Calculated properties

Formula; Space group; Functional; Formation energy [eV/atom]
Co2ZrSi2; I4/mmm; GGA-PBEsol; -0.89